Calculations on AgGaTe2 (space group I-42d) with r2SCAN+rVV10 with independent particles and HSE06's gap, where absorption reaches 1 per μm yield a photon energy at which the absorption coefficient reaches 1 μm⁻¹ of 1.41 eV. Calculations on Pb3LaTiNb3O14 (space group No. 1) with r2SCAN with independent particles and HSE06's gap, where absorption reaches 1 per μm (remark: by direct transitions alone, 0.22 eV above the indirect gap) yield a photon energy at which the absorption coefficient reaches 1 μm⁻¹ of 2.96 eV. With r2SCAN with independent particles and HSE06's gap, where absorption reaches 1 per μm, we obtain for Ca2AgO3 (calcium silver oxide) (space group No. 15) a photon energy at which the absorption coefficient reaches 1 μm⁻¹ of 1.43 eV. With r2SCAN with independent particles and HSE06's gap, where absorption reaches 1 per μm, we obtain for Hf3Ti7O20 (space group P2/c) (gap: HSE06, wavelength: 589, thickness: 500) (remark: by direct transitions alone, 0.09 eV above the indirect gap) a photon energy at which the absorption coefficient reaches 1 μm⁻¹ of 4.51 eV. With r2SCAN+U with independent particles and r2SCAN+U's gap, where absorption reaches 1 per μm, we obtain for ZrVO3 (zirconium vanadium oxide) (space group No. 161) (remark: by direct transitions alone, 0.16 eV above the indirect gap) a photon energy at which the absorption coefficient reaches 1 μm⁻¹ of 2.18 eV. Calculations on Hg2AsO3 (space group No. 162) with r2SCAN with independent particles and HSE06's gap, where absorption reaches 1 per μm (remark: by direct transitions alone, 0.55 eV above the indirect gap) yield a photon energy at which the absorption coefficient reaches 1 μm⁻¹ of 1.91 eV. With r2SCAN with independent particles and HSE06's gap, where absorption reaches 1 per μm, we obtain for Sc2WO6 (space group P2/c) (gap: HSE06, wavelength: 589, thickness: 500) (remark: by direct transitions alone, 0.07 eV above the indirect gap) a photon energy at which the absorption coefficient reaches 1 μm⁻¹ of 4.79 eV. With r2SCAN with independent particles and HSE06's gap, where absorption reaches 1 per μm, we obtain for Rb3NaCuSiAs3 (space group P-6) (remark: 0.37 eV above the gap) a photon energy at which the absorption coefficient reaches 1 μm⁻¹ of 1.32 eV.